Simulation summary

- SnZrHfSe₆ [P3m1, #156]: r2SCAN+D3(BJ) a 3.785 Å, c 18.61 Å
- rutile WO₂ [P4₂/mnm, #136]: r2SCAN a 4.965 Å, c 2.677 Å, crystallographic density D_x 10.86 g/cm³, mean nearest-neighbour (NN) spacing 1.962 Å, average distance from W to its 6 nearest neighbors 2.019 Å [experiment: WO2 (δ, P21/c): density 10.82 g/cm³ (theoretical (X-ray) density)]